Relaxed structures from a DFT study of interstitial C near the interface of nitrided SiO2 on 4H-SiC(11-20)

They can include metastable forms and reference structures, such as a clean host or a free molecule. Learned potentials proposed many of the starting structures, and made any amorphous part.

A periodic cell (C69H4N12O60Si107, charge +2), relaxed in r2SCAN:
252
Lattice="10.6618 0 0 0 10.0772 0 0.2082 1.0451 27.3764" pbc="T T T"
Si 2.624 0.162 0.586
C 2.722 2.122 0.557
Si 0.95 2.859 0.636
Si 8.009 0.403 0.713
Si 9.946 5.334 0.733
Si 6.196 7.821 0.716
C 6.296 9.69 0.698
Si 6.263 2.849 0.782
Si 4.587 5.281 0.777
Si 0.934 7.816 0.772
N 0.994 9.584 0.847
N 7.849 2.149 0.915
N 0.874 4.62 0.863
N 6.214 4.603 0.897
N 4.631 7.035 0.896
N 10.008 7.085 0.914
C 0.037 2.113 2.135
C 7.202 7.162 2.147
C 3.611 9.652 2.121
C 8.957 9.687 2.14
Si 0.07 0.224 2.165
Si 5.367 0.261 2.197
C 5.343 2.142 2.247
Si 3.578 2.737 2.198
Si 8.907 2.762 2.187
C 3.582 4.636 2.221
C 8.925 4.649 2.159
Si 1.819 5.261 2.208
Si 7.159 5.274 2.205
C 1.872 7.142 2.226
Si 3.641 7.748 2.2
Si 8.976 7.783 2.18
Si 2.713 0.212 3.704
Si 8.063 0.238 3.726
C 2.689 2.111 3.727
Si 0.912 2.743 3.722
Si 9.816 5.274 3.742
Si 6.291 7.793 3.73
C 0.932 9.677 3.74
C 6.279 9.683 3.725
C 8.057 2.138 3.756
Si 6.264 2.76 3.764
C 0.93 4.636 3.755
C 6.278 4.654 3.765
Si 4.487 5.267 3.763
C 4.511 7.168 3.763
C 9.825 7.175 3.754
Si 0.953 7.786 3.756
Si 0.055 0.234 5.28
Si 5.388 0.235 5.269
C 0.044 2.126 5.279
C 5.375 2.129 5.292
Si 3.59 2.746 5.275
Si 8.929 2.755 5.293
C 3.598 4.635 5.294
C 8.933 4.644 5.286
Si 1.817 5.267 5.289
Si 7.154 5.278 5.294
C 1.835 7.163 5.293
C 7.168 7.171 5.276
Si 3.614 7.792 5.288
Si 8.944 7.797 5.287
C 3.606 9.68 5.264
C 8.938 9.682 5.275
C 2.709 2.129 6.824
C 8.041 2.133 6.834
Si 0.927 2.754 6.822
Si 6.257 2.759 6.827
C 0.935 4.641 6.831
C 6.268 4.646 6.832
Si 4.484 5.274 6.83
Si 9.817 5.277 6.826
C 4.496 7.169 6.831
C 9.828 7.169 6.825
Si 0.945 7.794 6.826
Si 6.275 7.798 6.814
C 0.938 9.681 6.83
C 6.269 9.684 6.813
Si 2.717 10.314 6.814
Si 8.05 10.318 6.817
C 5.373 2.135 8.36
C 10.706 2.131 8.365
Si 3.59 2.758 8.372
Si 8.922 2.757 8.376
C 3.6 4.646 8.368
C 8.933 4.645 8.368
Si 1.816 5.276 8.369
Si 7.15 5.282 8.367
C 1.832 7.169 8.361
C 7.163 7.173 8.351
Si 3.61 7.799 8.371
Si 8.942 7.798 8.363
C 3.601 9.687 8.363
C 8.936 9.684 8.36
Si 5.383 10.32 8.352
Si 10.716 10.316 8.376
C 2.704 2.135 9.919
C 8.035 2.136 9.918
Si 0.918 2.755 9.915
Si 6.251 2.765 9.9
C 0.932 4.643 9.906
C 6.267 4.652 9.905
Si 4.484 5.282 9.908
Si 9.809 5.275 9.913
C 4.501 7.177 9.911
C 9.831 7.169 9.895
Si 0.951 7.797 9.905
Si 6.282 7.804 9.895
C 0.938 9.684 9.929
C 6.269 9.689 9.884
Si 2.718 10.318 9.918
Si 8.051 10.321 9.908
C 5.373 2.151 11.429
C 3.611 4.659 11.444
Si 1.819 5.27 11.445
C 1.842 7.175 11.424
C 7.171 7.183 11.422
Si 8.96 7.803 11.44
C 8.934 9.693 11.445
Si 5.392 10.328 11.424
C 10.697 2.132 11.45
Si 8.907 2.749 11.477
Si 3.578 2.768 11.471
C 8.918 4.643 11.457
Si 7.138 5.288 11.451
Si 3.626 7.803 11.464
C 3.602 9.698 11.464
Si 10.713 10.313 11.49
C 8.011 2.132 13.05
C 2.658 2.15 13.048
Si 0.88 2.727 13.027
Si 6.239 2.777 12.993
C 0.923 4.631 12.989
C 6.258 4.666 13.023
Si 4.47 5.295 13.013
Si 9.831 5.287 12.978
C 4.545 7.177 13.023
C 9.881 7.174 12.965
Si 0.989 7.795 12.992
Si 6.312 7.804 12.989
C 6.285 9.696 12.956
Si 2.699 10.344 13.021
Si 8.061 10.305 13.024
C 0.942 9.682 13.085
N 2.009 7.112 14.248
N 10.563 2.012 14.332
N 5.213 2.147 14.262
N 3.48 4.631 14.319
N 7.317 7.144 14.281
N 9.005 9.584 14.348
Si 1.872 5.377 14.432
Si 5.342 10.463 14.386
Si 3.634 2.88 14.489
Si 7.23 5.384 14.481
Si 3.584 7.828 14.498
Si 8.927 7.823 14.456
C 3.644 9.693 14.493
Si 8.981 2.773 14.557
C 8.988 4.675 14.561
Si 10.592 10.339 14.58
H 3.14 10.047 15.404
O 6.358 10.123 15.58
O 0.903 5.162 15.742
H 8.397 2.267 15.817
O 6.442 4.933 15.812
O 9.639 7.122 15.757
Si 9.966 5.51 15.941
O 4.183 7.319 15.912
O 3.132 2.527 16.008
O 0.431 9.905 16.085
O 4.142 4.692 17.128
Si 5.725 5.056 17.241
Si 6.393 10.028 17.168
Si 3.318 3.336 17.427
O 9.508 5.079 17.43
Si 4.636 7.601 17.44
O 5.136 9.126 17.616
O 7.779 9.358 17.587
Si 0.522 9.991 17.722
O 6.391 1.425 17.772
O 5.838 6.572 17.775
O 0.368 1.464 18.119
O 1.875 3.602 18.071
O 1.952 9.455 18.247
O 6.397 4.007 18.259
O 4.201 2.519 18.521
O 3.417 7.348 18.467
O 10.08 9.155 18.578
Si 5.811 2.575 18.72
Si 0.921 2.685 19.005
Si 9.847 5.045 19.012
Si 8.527 9.302 19.011
O 0.405 6.076 19.326
Si 2.734 8.533 19.327
O 10.301 3.559 19.453
O 7.878 8.046 19.795
O 8.271 10.61 19.945
O 8.603 5.515 19.954
O 3.929 9.361 20.028
O 6.291 2.334 20.228
O 1.805 2.184 20.258
O 1.779 7.943 20.498
Si 0.645 6.832 20.74
Si 8.426 6.908 20.785
Si 7.194 1.207 20.954
O 9.892 7.451 21.254
Si 4.551 9.822 21.435
O 6.146 10.135 21.441
Si 2.37 1.872 21.72
O 3.781 1.107 21.805
O 1.016 5.758 21.909
O 8.014 1.957 22.143
O 7.475 6.715 22.078
O 1.223 0.981 22.451
O 4.245 8.634 22.495
O 2.644 3.209 22.602
O 9.71 4.048 22.575
O 7.005 4.282 22.853
Si 8.303 3.309 22.983
Si 10.833 5.108 23.12
Si 6.783 5.833 23.253
O 5.251 6.35 23.496
Si 4.865 7.916 23.784
O 10.032 6.224 23.981
O 6.33 8.584 24.021
Si 1 10.912 24.038
Si 2.331 3.423 24.172
O 1.199 4.563 24.232
O 10.072 10.945 24.299
O 8.498 2.938 24.569
O 1.785 9.613 24.567
O 7.535 5.991 24.716
O 1.675 2.088 24.807
O 7.499 10.659 24.942
Si 8.849 1.477 25.149
O 3.615 3.774 25.073
O 3.953 8.257 25.085
Si 9.014 6.384 25.193
Si 7.294 9.093 25.155
C 9.041 8.292 25.26
O 10.026 8.834 25.641
Si 2.797 9.189 25.754
Si 4.045 3.994 26.61
O 6.936 8.457 26.59
O 3.375 10.495 26.596
O 9.128 1.347 26.731
O 9.471 5.943 26.666
O 5.596 3.47 26.83
H 0.413 3.594 26.779
O 4.112 5.621 26.846
O 1.916 8.341 26.815
H 5.95 11.085 27.193

A periodic cell (C69H4N12O60Si107, charge +2), relaxed in r2SCAN:
252
Lattice="10.6618 0 0 0 10.0772 0 0.2082 1.0451 27.3764" pbc="T T T"
C 2.725 2.162 0.583
Si 2.667 0.224 0.682
Si 8.023 0.459 0.747
Si 0.943 2.914 0.652
Si 9.947 5.414 0.698
N 4.467 7.163 0.679
Si 6.246 7.899 0.677
C 6.304 9.75 0.698
Si 6.258 2.889 0.784
Si 4.557 5.262 0.761
Si 0.952 7.888 0.784
N 1.031 9.648 0.845
N 7.849 2.204 0.905
N 0.878 4.683 0.852
N 6.187 4.661 0.884
N 10.025 7.179 0.863
C 0.036 2.168 2.135
C 8.924 4.714 2.13
C 7.163 7.208 2.124
Si 0.081 0.28 2.182
Si 5.383 0.309 2.231
C 5.347 2.19 2.246
Si 3.583 2.781 2.225
Si 8.907 2.822 2.191
C 3.577 4.695 2.217
Si 1.802 5.309 2.225
Si 7.153 5.318 2.205
C 1.857 7.197 2.243
Si 8.978 7.841 2.164
C 3.619 9.717 2.197
C 8.965 9.739 2.152
Si 3.588 7.84 2.291
C 2.688 2.167 3.738
Si 0.909 2.792 3.742
Si 9.809 5.321 3.744
C 4.526 7.204 3.737
C 9.807 7.223 3.736
Si 6.299 7.846 3.745
C 0.933 9.73 3.748
C 6.291 9.73 3.736
Si 2.71 0.272 3.767
Si 8.075 0.287 3.753
C 8.063 2.189 3.752
Si 6.272 2.803 3.78
C 0.925 4.685 3.754
C 6.282 4.698 3.757
Si 4.496 5.303 3.777
Si 0.933 7.839 3.781
Si 0.054 0.278 5.305
Si 5.393 0.277 5.296
C 0.045 2.17 5.282
C 5.378 2.171 5.292
Si 3.598 2.79 5.298
Si 8.935 2.797 5.307
C 3.599 4.68 5.291
C 8.933 4.687 5.279
Si 1.819 5.309 5.303
Si 7.16 5.317 5.305
C 1.832 7.207 5.29
C 7.167 7.212 5.271
Si 3.609 7.835 5.305
Si 8.94 7.838 5.297
C 3.613 9.721 5.284
C 8.942 9.724 5.284
Si 2.719 0.272 6.843
Si 8.052 0.276 6.837
C 2.713 2.166 6.827
C 8.045 2.17 6.833
Si 0.937 2.79 6.836
Si 6.268 2.793 6.841
C 0.937 4.678 6.829
C 6.27 4.683 6.829
Si 4.493 5.309 6.841
Si 9.825 5.313 6.833
C 4.499 7.205 6.822
C 9.83 7.207 6.819
Si 0.944 7.831 6.84
Si 6.275 7.833 6.827
C 0.944 9.719 6.834
C 6.275 9.72 6.82
C 7.166 7.204 8.348
C 5.378 2.166 8.362
C 10.711 2.162 8.366
Si 3.602 2.788 8.382
Si 8.934 2.787 8.384
C 3.603 4.677 8.365
C 8.935 4.676 8.362
Si 1.826 5.307 8.375
Si 7.161 5.311 8.374
C 1.835 7.202 8.358
Si 3.609 7.828 8.377
Si 8.942 7.827 8.368
C 3.608 9.717 8.37
C 8.941 9.716 8.365
Si 5.385 10.35 8.368
Si 10.717 10.347 8.389
C 2.71 2.16 9.918
C 8.041 2.161 9.916
Si 0.93 2.779 9.919
Si 6.265 2.789 9.906
C 0.935 4.668 9.902
C 6.27 4.677 9.903
Si 4.496 5.306 9.909
Si 9.821 5.3 9.912
C 4.507 7.203 9.904
C 9.835 7.196 9.892
Si 0.952 7.82 9.904
Si 6.283 7.826 9.897
C 0.945 9.709 9.929
C 6.277 9.714 9.889
Si 2.721 10.342 9.926
Si 8.054 10.344 9.915
C 10.702 2.15 11.45
C 5.381 2.17 11.431
C 3.617 4.678 11.439
C 8.921 4.662 11.45
Si 1.831 5.289 11.44
Si 7.149 5.308 11.449
C 1.847 7.195 11.419
C 7.175 7.204 11.421
Si 8.961 7.822 11.435
Si 5.397 10.345 11.428
Si 3.592 2.786 11.466
Si 8.919 2.768 11.475
Si 3.627 7.82 11.457
C 3.611 9.717 11.463
C 8.938 9.713 11.45
Si 10.715 10.33 11.489
C 8.02 2.145 13.049
C 2.666 2.16 13.04
Si 0.89 2.738 13.023
Si 6.252 2.788 12.993
C 0.928 4.642 12.982
C 6.263 4.678 13.025
Si 4.479 5.308 13.006
Si 9.842 5.302 12.963
C 4.551 7.19 13.016
C 9.884 7.189 12.963
Si 0.991 7.806 12.98
Si 6.316 7.816 12.985
C 6.293 9.711 12.965
Si 8.069 10.318 13.024
Si 2.703 10.353 13.014
C 0.949 9.694 13.083
N 2.009 7.121 14.242
N 10.578 2.014 14.341
N 5.225 2.155 14.267
N 3.489 4.639 14.317
N 7.319 7.153 14.283
Si 1.879 5.386 14.417
Si 8.931 7.834 14.445
N 9.008 9.597 14.362
Si 5.341 10.467 14.385
Si 8.992 2.78 14.548
Si 3.642 2.886 14.466
C 8.997 4.683 14.545
Si 7.24 5.394 14.475
Si 3.584 7.834 14.481
C 3.644 9.699 14.49
Si 10.602 10.337 14.575
H 3.133 10.055 15.395
O 6.318 10.102 15.611
O 0.913 5.172 15.736
H 8.408 2.289 15.816
O 6.48 4.931 15.829
O 9.639 7.127 15.756
Si 9.973 5.516 15.908
O 4.179 7.304 15.9
O 3.132 2.517 15.987
O 0.457 9.864 16.087
O 4.154 4.674 17.119
Si 5.738 5.033 17.239
Si 6.338 9.978 17.189
Si 3.313 3.328 17.391
O 9.511 5.063 17.398
Si 4.604 7.556 17.431
O 7.709 9.279 17.624
O 5.072 9.089 17.653
Si 0.524 9.929 17.717
O 6.365 1.366 17.823
O 5.819 6.547 17.794
O 1.861 3.603 18.027
O 0.406 1.409 18.104
O 6.384 3.968 18.27
O 3.37 7.252 18.442
O 1.914 9.376 18.354
O 4.168 2.504 18.513
O 10.047 9.136 18.576
Si 5.777 2.543 18.724
Si 0.916 2.668 18.937
Si 9.824 4.979 18.969
Si 8.498 9.258 19.018
O 0.409 5.962 19.348
O 10.267 3.485 19.404
Si 2.706 8.389 19.363
O 8.579 5.447 19.907
O 7.918 8.005 19.857
O 8.223 10.565 19.959
O 3.936 9.125 20.121
O 1.824 2.22 20.208
O 6.22 2.284 20.252
O 1.778 7.783 20.569
Si 0.647 6.655 20.782
Si 8.422 6.806 20.785
Si 7.139 1.158 20.956
O 9.899 7.266 21.325
Si 4.534 9.69 21.487
O 6.103 10.08 21.479
Si 2.37 1.843 21.635
O 3.666 0.934 21.797
O 1.031 5.562 21.948
O 7.423 6.577 22.035
O 7.963 1.903 22.154
O 1.091 1.007 22.32
O 2.724 3.1 22.599
O 9.542 4.096 22.599
O 4.246 8.605 22.679
Si 8.202 3.249 23.014
O 6.877 4.18 22.95
Si 10.787 4.987 23.163
Si 6.81 5.762 23.293
O 5.29 6.298 23.623
Si 5.006 7.879 23.896
C 1.737 8.051 23.901
Si 0.867 10.931 23.87
O 6.479 8.495 24.014
O 1.387 9.135 24.047
O 10.272 6.218 24.073
Si 2.356 3.221 24.16
O 1.022 4.114 24.201
O 10.084 10.801 24.426
O 8.494 2.821 24.568
O 7.711 5.937 24.646
O 1.912 1.705 24.711
O 8.946 8.206 25.02
O 7.566 10.498 25.012
O 3.536 3.715 25.11
Si 9.113 6.587 25.125
Si 8.817 1.398 25.217
Si 7.499 8.905 25.167
O 4.165 8.255 25.261
Si 4.021 3.994 26.628
O 9.502 6.114 26.617
O 6.92 8.419 26.598
Si 3.638 8.849 26.661
O 9.159 1.364 26.778
O 5.585 3.518 26.823
H 0.44 3.642 26.773
O 4.074 5.64 26.817
O 3.631 10.478 26.818
O 2.074 8.43 26.858
H 5.983 1.093 27.191

A periodic cell (C69H4N12O60Si107, charge +2), relaxed in r2SCAN:
252
Lattice="10.6618 0 0 0 10.0772 0 0.2082 1.0451 27.3764" pbc="T T T"
N 10.338 6.994 0.275
C 2.767 2.137 0.547
Si 2.719 0.225 0.566
Si 0.996 2.776 0.618
Si 9.967 4.991 0.566
Si 7.981 0.446 0.709
Si 1.288 7.913 0.674
Si 6.145 7.851 0.698
C 6.283 9.719 0.695
Si 6.253 2.888 0.772
N 0.922 4.55 0.818
Si 4.566 5.308 0.76
C 9.41 7.516 0.783
N 1.063 9.614 0.804
N 7.843 2.189 0.89
N 6.196 4.642 0.887
N 4.59 7.061 0.902
C 0.036 2.113 2.115
C 8.928 4.689 2.077
C 3.614 9.672 2.125
Si 0.082 0.233 2.163
Si 5.369 0.29 2.209
C 5.345 2.172 2.239
Si 3.585 2.761 2.203
Si 8.894 2.761 2.178
C 3.575 4.657 2.209
Si 1.815 5.242 2.2
Si 7.123 5.307 2.199
C 1.832 7.134 2.2
C 7.061 7.204 2.212
Si 3.646 7.768 2.221
C 8.915 9.804 2.19
Si 8.686 7.991 2.425
Si 2.707 0.239 3.715
C 2.679 2.136 3.715
Si 0.903 2.756 3.723
C 0.908 4.66 3.725
Si 9.802 5.296 3.709
C 9.786 7.209 3.693
Si 0.923 7.821 3.744
C 0.921 9.697 3.72
C 6.257 9.723 3.742
Si 8.024 0.325 3.791
C 8.04 2.203 3.755
Si 6.241 2.799 3.773
C 6.266 4.688 3.755
Si 4.466 5.288 3.771
C 4.449 7.189 3.785
Si 6.2 7.831 3.795
Si 5.36 0.271 5.296
Si 10.701 0.262 5.288
C 5.357 2.162 5.287
C 10.691 2.154 5.263
Si 3.575 2.771 5.286
Si 8.922 2.795 5.304
C 3.577 4.66 5.284
C 8.918 4.685 5.25
Si 1.8 5.289 5.288
Si 7.136 5.307 5.301
C 1.79 7.187 5.268
C 7.135 7.203 5.282
Si 3.567 7.82 5.314
Si 8.9 7.835 5.313
C 3.583 9.707 5.264
C 8.919 9.718 5.279
Si 2.695 0.263 6.828
Si 8.026 0.271 6.841
C 2.692 2.154 6.817
C 8.026 2.165 6.822
Si 0.918 2.777 6.826
Si 6.245 2.787 6.835
C 0.915 4.665 6.811
C 6.249 4.675 6.821
Si 4.469 5.298 6.836
Si 9.807 5.302 6.819
C 4.468 7.195 6.825
C 9.806 7.196 6.805
Si 0.919 7.82 6.827
Si 6.243 7.826 6.838
C 0.921 9.706 6.816
C 6.25 9.713 6.815
C 8.915 4.67 8.345
C 1.811 7.193 8.342
C 7.143 7.197 8.346
C 5.357 2.16 8.352
C 10.691 2.154 8.351
Si 3.581 2.78 8.376
Si 8.915 2.781 8.377
C 3.582 4.668 8.357
Si 1.806 5.298 8.364
Si 7.14 5.304 8.368
Si 3.586 7.821 8.377
Si 8.915 7.822 8.366
C 3.584 9.71 8.356
C 8.92 9.709 8.356
Si 5.361 10.344 8.365
Si 10.696 10.339 8.379
C 2.69 2.155 9.909
C 8.022 2.157 9.904
Si 0.912 2.774 9.909
Si 6.245 2.784 9.899
C 0.916 4.662 9.888
C 6.251 4.672 9.891
Si 4.476 5.301 9.903
Si 9.803 5.295 9.901
C 4.485 7.198 9.899
C 9.816 7.19 9.878
Si 0.931 7.815 9.895
Si 6.261 7.823 9.896
C 0.925 9.704 9.914
C 6.256 9.709 9.879
Si 2.7 10.337 9.918
Si 8.033 10.34 9.91
C 10.685 2.147 11.435
C 5.361 2.166 11.419
C 3.598 4.675 11.43
C 8.904 4.659 11.435
Si 1.814 5.286 11.43
Si 7.131 5.305 11.439
C 1.828 7.192 11.406
C 7.157 7.201 11.411
Si 8.943 7.819 11.429
C 8.92 9.71 11.437
Si 5.377 10.343 11.421
Si 3.573 2.784 11.463
Si 8.901 2.765 11.467
Si 3.608 7.818 11.454
C 3.591 9.714 11.452
Si 10.698 10.327 11.479
C 9.869 7.188 12.95
C 6.273 9.709 12.949
C 8.001 2.143 13.035
C 2.649 2.162 13.037
Si 0.874 2.739 13.013
Si 6.234 2.789 12.981
C 0.914 4.643 12.968
C 6.248 4.678 13.006
Si 4.464 5.307 12.999
Si 9.828 5.3 12.954
C 4.533 7.19 13.008
Si 0.976 7.806 12.972
Si 6.299 7.815 12.979
Si 8.05 10.315 13.015
Si 2.687 10.355 13.01
C 0.933 9.694 13.067
N 5.208 2.158 14.25
N 1.997 7.121 14.23
N 10.556 2.019 14.317
N 3.476 4.641 14.307
N 7.305 7.153 14.269
N 8.993 9.594 14.342
Si 1.867 5.386 14.409
Si 8.918 7.832 14.44
Si 5.33 10.473 14.376
Si 8.974 2.781 14.537
Si 3.63 2.889 14.475
C 8.982 4.682 14.531
Si 7.226 5.393 14.459
Si 3.572 7.837 14.481
C 3.633 9.703 14.482
Si 10.582 10.343 14.557
H 3.123 10.057 15.389
O 6.343 10.134 15.574
O 0.905 5.162 15.721
O 9.628 7.117 15.742
H 8.39 2.287 15.802
O 6.445 4.923 15.789
Si 9.965 5.505 15.906
O 4.178 7.319 15.893
O 3.144 2.524 15.999
O 0.441 9.892 16.056
O 4.157 4.678 17.131
Si 5.741 5.045 17.222
Si 6.4 10.007 17.155
Si 3.347 3.313 17.422
O 9.525 5.026 17.385
Si 4.645 7.589 17.416
O 5.137 9.115 17.611
O 7.776 9.304 17.558
O 5.852 6.563 17.748
Si 0.534 9.952 17.689
O 6.437 1.395 17.786
O 0.383 1.421 18.107
O 1.91 3.556 18.091
O 6.426 3.995 18.233
O 1.964 9.421 18.227
O 4.244 2.496 18.512
O 3.436 7.319 18.453
O 10.092 9.105 18.537
Si 5.855 2.563 18.707
Si 0.944 2.63 18.997
Si 9.878 4.99 18.958
Si 8.539 9.248 18.973
O 0.434 6.025 19.27
Si 2.745 8.499 19.307
O 10.329 3.513 19.438
O 7.899 7.998 19.777
O 8.623 5.453 19.881
O 8.293 10.562 19.903
O 3.933 9.325 20.03
O 6.355 2.34 20.217
O 1.808 2.1 20.261
O 1.787 7.901 20.473
Si 0.672 6.766 20.69
Si 8.447 6.828 20.729
Si 7.242 1.183 20.917
O 9.911 7.356 21.216
Si 4.585 9.771 21.424
O 6.164 10.142 21.41
Si 2.357 1.799 21.726
O 1.069 5.677 21.842
O 3.743 0.994 21.866
O 7.484 6.561 21.999
O 8.108 1.887 22.106
O 1.173 0.966 22.486
O 4.397 8.55 22.477
O 2.661 3.142 22.596
O 9.72 4.063 22.617
O 7.036 4.134 22.919
Si 8.374 3.207 23
Si 0.218 5.117 23.092
Si 6.858 5.714 23.228
O 5.34 6.264 23.522
Si 5.075 7.864 23.751
O 10.199 6.328 23.913
O 6.559 8.443 23.994
Si 1.085 10.835 24.076
Si 2.338 3.389 24.153
O 1.228 4.542 24.216
O 8.66 2.719 24.541
O 2.042 9.614 24.516
O 10.229 10.622 24.545
O 7.693 5.902 24.627
O 1.679 2.068 24.826
Si 9.104 6.543 25.037
O 7.641 10.45 25.045
O 3.622 3.756 25.059
O 4.239 8.324 25.084
Si 8.96 1.284 25.198
O 8.945 8.143 25.178
Si 7.498 8.864 25.205
Si 3.086 9.268 25.681
O 9.527 5.893 26.499
Si 4.061 4.019 26.575
O 3.524 10.6 26.576
O 6.926 8.391 26.652
O 9.187 1.308 26.813
H 0.441 3.542 26.764
O 5.608 3.506 26.814
O 4.101 5.644 26.828
O 2.259 8.392 26.776
H 5.955 1.042 27.181
